(Ca, Sn)-codoped w-GaN with Ca on 25% and Sn on 25% of cation sites, zero stress, single Ga24Ca12Sn12N48 SQS, homogeneous polarization switching via the nonpolar h-BN-like phase; r2SCAN+rVV10; transition-state volume per cation 26.25 Å^3; lattice parameter ratio c/a of the transition-state structure 1.314; calculated bandgap energy (at the transition state) 0.31 eV